Task: estimate the r²SCAN result for GaZnAsS (R3m, rhombohedral).
Answer: calculated max. energy gap near E_F 1.492 eV and calculated energy gap between occupied and unoccupied states 1.492 eV

Task: estimate the DD-r²SCANH result for neutral Vac_S in AlAuS₂ (R3̄m, rhombohedral) (64-atom cell).
Answer: calculated max. energy gap near E_F 2.954 eV and calculated energy gap between occupied and unoccupied states 2.954 eV

Task: estimate the r²SCANh result for In₅P₂Sb₃ (Cm, monoclinic).
Answer: calculated max. energy gap near E_F 0.254 eV and calculated energy gap between occupied and unoccupied states 0.254 eV

Task: estimate the r²SCAN result for Se_Sb in Al₃InP₂Sb₂ (Cmm2, orthorhombic) (1 in 8).
Answer: calculated max. energy gap near E_F 0.648 eV and calculated energy gap between occupied and unoccupied states 0.000 eV

Task: estimate the DD-PBE0 result for SnZnCu₂S₄ (I4̄, tetragonal).
Answer: calculated max. energy gap near E_F 0.918 eV and calculated energy gap between occupied and unoccupied states 0.918 eV

Q: What does HSE06 give for neutral Ga_Al (site 1 of 2) in Al₂GaIn₃As₆ (Cm, monoclinic) (36-atom cell)?
A: The calculated max. energy gap near E_F is 1.058 eV and the calculated energy gap between occupied and unoccupied states is 1.058 eV.

Q: What does DD-RSH-CAM give for neutral Crᵢ in CrSrLiF₆ (P312, trigonal) (27-atom cell) (remark: doubtful)?
A: The calculated max. energy gap near E_F is 5.749 eV.

Task: estimate the DD-r²SCANH result for Cd5Zn5S8Se2 (Cm).
Answer: calculated max. energy gap near E_F 2.534 eV and calculated energy gap between occupied and unoccupied states 2.534 eV

Q: What does HSE06 give for neutral Vac_O (site 1 of 3) in β-Ni₂P₂O₇ (33-atom cell) (remark: not the ground state)?
A: The calculated max. energy gap near E_F is 4.479 eV, the calculated energy gap between occupied and unoccupied states is 4.479 eV, the cell spin magnetic moment is 12 μ_B and the maximum local spin moment is 1.785 μ_B.

Q: What does HSEsol give for Re_Mo (site 2 of 4) in a sheet of Mo₄TiS₈Se₂ (1 in 8)?
A: The calculated max. energy gap near E_F is 0.355 eV and the calculated energy gap between occupied and unoccupied states is 0.000 eV.

Task: estimate the HSE06 result for Ge_P in Ga₄PAs₂Sb (Amm2, orthorhombic) (1 in 4).
Answer: calculated max. energy gap near E_F 0.569 eV and calculated energy gap between occupied and unoccupied states 0.000 eV

Task: estimate the DD-RSH-CAM result for orthorhombic perovskite AlScO₃.
Answer: calculated max. energy gap near E_F 8.509 eV and calculated energy gap between occupied and unoccupied states 8.509 eV

Q: What does HSE06 give for Mo_Ta in trirutile VTa₂O₆ (1 in 8) (remark: not the ground state; doubtful)?
A: The calculated max. energy gap near E_F is 0.606 eV, the calculated energy gap between occupied and unoccupied states is 0.606 eV, the cell spin magnetic moment is 8.999 μ_B and the maximum local spin moment is 2.520 μ_B.

Task: estimate the DD-r²SCANH result for ZrAg₂Rb₂Se₂Te₂ (C2, monoclinic).
Answer: calculated max. energy gap near E_F 3.099 eV and calculated energy gap between occupied and unoccupied states 3.099 eV

Q: What does mTASK give for Pt_Re in ReSTe (I4̄m2, tetragonal) (1 in 8)?
A: The calculated max. energy gap near E_F is 0.290 eV and the calculated energy gap between occupied and unoccupied states is 0.000 eV.

Q: What does HSE06 give for neutral Vac_Cu in ZnCu₂SiSSe₃ (P1, triclinic) (40-atom cell)?
A: The calculated max. energy gap near E_F is 1.884 eV and the calculated energy gap between occupied and unoccupied states is 0.000 eV.

Task: estimate the HSE06 result for Zn_Si in HgCu₂SiSe₄ (Pmn2₁, orthorhombic) (1 in 4).
Answer: calculated max. energy gap near E_F 0.972 eV and calculated energy gap between occupied and unoccupied states 0.000 eV

Task: estimate the HSEsol result for In_Cr in MnCrO₄ (Cmcm, orthorhombic) (1 in 6) (remark: not the ground state; doubtful: the cell's symmetry or starting geometry may have kept it from a lower structure).
Answer: calculated max. energy gap near E_F 1.396 eV and calculated energy gap between occupied and unoccupied states 1.396 eV

Task: estimate the HSE06 result for Cd_Mg in lithium niobate-type TiMgO₃ (1 in 8).
Answer: calculated max. energy gap near E_F 4.904 eV and calculated energy gap between occupied and unoccupied states 4.904 eV
Experimentally, undoped TiMgO3 (R-3) has a band gap of 3.7 eV (298 K).

Task: estimate the DD-r²SCANH result for Au substituting for Y (site 1 of 3) in monoclinic Y2O3 (C2/m) (16.7% Au) (remark: doubtful: the cells may differ in a second way, such as a distortion that only some of them made, so their differences needn't come from the stated change).
Answer: calculated max. energy gap near E_F 4.496 eV and calculated energy gap between occupied and unoccupied states 4.496 eV
Experiment gives undoped Y2O3 (Ia-3) a band gap of 5.6 eV (approximate value).

Q: What does RS-DDH give for Ru₂K₄OCl₁₀ (I4/mmm, tetragonal)?
A: The calculated max. energy gap near E_F is 2.654 eV and the calculated energy gap between occupied and unoccupied states is 2.654 eV.

Q: What does PBE0 give for a neutral Cs vacancy in Cs2N3Br (P4/mbm) (24-atom cell)?
A: The calculated max. energy gap near E_F is 4.982 eV, the calculated energy gap between occupied and unoccupied states is 0.862 eV, the cell spin magnetic moment is 1 μ_B and the maximum local spin moment is 0.070 μ_B.

Q: What does r²SCAN+D3(BJ) give for neutral P_Al (next to 3 As and 1 P) in Al₆PAs₅ (C222, orthorhombic) (48-atom cell)?
A: The calculated max. energy gap near E_F is 1.066 eV and the calculated energy gap between occupied and unoccupied states is 0.470 eV.

Q: What does HSE06 give for Se substituting for S (next to 5 Pb and 1 Sn) in Pb6SnS7 (R-3) (14.3% Se) (remark: doubtful: the cells may differ in a second way, such as a distortion that only some of them made, so their differences needn't come from the stated change)?
A: The calculated max. energy gap near E_F is 0.744 eV and the calculated energy gap between occupied and unoccupied states is 0.744 eV.